crystal	symmetry	case	method	remark	result	expt.
Sn<sub>23</sub>O<sub>44</sub>	P2/m	-	the Wannier-Mott model (on r²SCAN's masses and permittivity)	by the Wannier-Mott model	calculated binding energy of the exciton that the optical gap counts 0.30 eV	-
Zn2PdO3	Immm	carriers: electrons	HSE06 with spin-orbit coupling where it matters, at 300 K	-	density-of-states mass of the electrons in HSE06 0.84 mₑ	-
HfGeSe<sub>3</sub>	Pnma	-	r²SCAN+rVV10	-	formation energy -1.01 eV/atom	-
Tm<sub>3</sub>Mg<sub>11</sub>	Immm	-	r²SCAN	-	volume 24.6 Å³/atom	-
monoclinic Ba<sub>2</sub>TiO<sub>4</sub>(010)	-	-	r²SCAN	-	surface energy 0.67 J/m2	-
SiC	P4<sub>2</sub>/mnm	-	DD-r²SCANH	-	excess of the least direct gap over the band gap by DD-r2SCANH 0.89 eV	-
SiOS	I4<sub>1</sub>/a	-	r²SCAN, at 300 K with vibrations	-	volume at 300 K with vibrations by r2SCAN 19.12 Å³ per atom	-
PdSeS	P21/c	temperature: 300	Boltzmann equation in PET-MAD, on a structure that the potential relaxed and DFT didn't	-	share of the lattice thermal conductivity that is tunnelling between modes at 300 K by the Boltzmann equation in a learned potential 0.91 %; share of the heat-carrying phonons' scattering that is by four-phonon collisions at 300 K by the Boltzmann equation in a learned potential 8.3 %; free path beyond which half of the heat is carried at 300 K by the Boltzmann equation in a learned potential 50.0 nm; lattice thermal conductivity along a at 300 K by the Boltzmann equation in a learned potential 14.07 W/(m K); lattice thermal conductivity along b at 300 K by the Boltzmann equation in a learned potential 18.68 W/(m K); lattice thermal conductivity along c at 300 K by the Boltzmann equation in a learned potential 0.72 W/(m K)	-
Sc<sub>3</sub>BN	P-3m1	-	r²SCAN	-	density 3.54 g/cm³; cohesive energy 5.73 eV/atom; states at Fermi level 0.46 per eV per atom	-
CrO<sub>2</sub>	Pbca	-	r²SCAN+U	-	density 4.70 g/cm³; energy above competing phases 66 meV/atom; states at Fermi level 0.25 per eV per atom	CrO2 (rutile, P42/mnm): density = 4.89 g/cm³ (X-ray density)
InS	Fm-3m	-	r²SCAN	-	density 5.45 g/cm³; energy above competing phases 167 meV/atom; cohesive energy 3.22 eV/atom; states at Fermi level 0.51 per eV per atom	InS (Pnnm): density = 5.18 g/cm³
Sr<sub>2</sub>Bi<sub>2</sub>ZnTi<sub>3</sub>O<sub>12</sub>	C2	-	r²SCAN	-	net magnetic moment 0.00 μB/atom	-
SrTiN<sub>2</sub>	P4/nmm	-	r²SCAN	-	density 4.68 g/cm³; energy above competing phases -134 meV/atom; cohesive energy 5.62 eV/atom	-
YAuO<sub>2</sub>	R-3m	-	r²SCAN	-	volume 16.5 Å³/atom	-
MgGaAlSiN<sub>4</sub>	I-4	-	r²SCAN+rVV10	-	density 3.99 g/cm³; energy above competing phases 34 meV/atom; cohesive energy 5.35 eV/atom	-
Ga3Al5O12	R3	temperature: 300	r²SCAN	-	lattice thermal conductivity in its best direction at 300 K by the Boltzmann equation in r2SCAN 15.89 W/(m K); mean lattice thermal conductivity with one isotope of each element at 300 K by the Boltzmann equation in r2SCAN 13.96 W/(m K); share of the heat-carrying phonons' scattering that is by four-phonon collisions at 300 K by the Boltzmann equation in r2SCAN 2.5 %; free path beyond which half of the heat is carried at 300 K by the Boltzmann equation in r2SCAN 95.1 nm; lattice thermal conductivity along a at 300 K by the Boltzmann equation in r2SCAN 12.89 W/(m K); lattice thermal conductivity along b at 300 K by the Boltzmann equation in r2SCAN 12.89 W/(m K)	-